| Crystal | System | Method | Remark | Shortest bond from adsorbate Si to surface Ti [Å] | Shortest bond from adsorbate H to surface Ti [Å] | Shortest bond from adsorbate Si to surface Si [Å] | Longest Si-H bond length within the adsorbate [Å] | Longest Si-Si bond length within the adsorbate [Å] |
|---|---|---|---|---|---|---|---|---|
| SiH3SiHSiH3 adsorbed on Si-terminated C54-TiSi2(111) precovered with 4.4 CH3CH(CH3)O per nm² | 1.36 nm² cell | rev-vdW-DF2 | the surface itself rearranges; an adsorbed state may be short-lived; the layer has a lower arrangement that the search missed; the search may have missed a lower arrangement of the layer | 2.62 | 1.82 | 2.53 | 1.77 | 2.43 |